Computed values

[BLYP] NaCl-type ZrP, neutral vacancy on the P sublattice, supercell of 32 atoms: near-Fermi-level density of states (DOS, window half-width ≈ 0.4 eV) = 0.505 states/eV per atom
[DFT (PBE)] rhombohedral ordered Zr0.4Ti0.6N (space group R-3m, #166), O-on-N substitution (next to 6 Ti), 20% O substitution: near-Fermi-level density of states (DOS, window half-width ≈ 0.4 eV) = 0.447 states/eV per atom
[AM05] cubic ZrN, Pb-on-Zr substitution, 1 of 16 replaced: near-Fermi-level density of states (DOS, window half-width ≈ 0.4 eV) = 0.308 states/eV per atom
[DFT (PBEsol)] cubic Co (space group Fm-3m, #225) (remark: doubtful): near-Fermi-level density of states (DOS, window half-width ≈ 0.4 eV) = 1.070 states/eV per atom
[RPBE+D3] rhombohedral ordered In0.5Ga0.5AlSe3 (space group R3, #146), neutral Ga on the Al site (site 2 of 2), supercell of 40 atoms (remark: doubtful): near-Fermi-level density of states (DOS, window half-width ≈ 0.4 eV) = 0.024 states/eV per atom
[DFT (PBEsol)] tetragonal NiAl7 (space group I4/mmm, #139), Ga-on-Al substitution (next to 12 Al), 3.57% Ga substitution: near-Fermi-level density of states (DOS, window half-width ≈ 0.4 eV) = 0.347 states/eV per atom
[DFT (PBEsol)] trigonal Cd3S2Se (space group P-3m1, #164), Bi-on-S substitution, 5.56% Bi substitution: near-Fermi-level density of states (DOS, window half-width ≈ 0.4 eV) = 0.175 states/eV per atom
[MS2] PtTe (space group R-3m), Sb substituting for Pt, 1 in 14: near-Fermi-level density of states (DOS, window half-width ≈ 0.4 eV) = 0.465 states/eV per atom
[DFT (PBE)] MoRu (space group P-6m2), neutral Mo vacancy, 36-atom cell: near-Fermi-level density of states (DOS, window half-width ≈ 0.4 eV) = 1.022 states/eV per atom
[DFT (PBE)] TaTe2, isolated sheet (remark: doubtful): near-Fermi-level density of states (DOS, window half-width ≈ 0.4 eV) = 0.560 states/eV per atom
[DFT (PBEsol)] hcp Cu (space group P63/mmc), under -1.2% of biaxial strain in the (0001) plane (remark: doubtful): near-Fermi-level density of states (DOS, window half-width ≈ 0.4 eV) = 0.315 states/eV per atom
[r2SCAN meta-GGA] trigonal MoSiC2 (space group P3m1, #156), neutral vacancy on the Mo sublattice (site 1 of 2), supercell of 32 atoms: near-Fermi-level density of states (DOS, window half-width ≈ 0.4 eV) = 0.405 states/eV per atom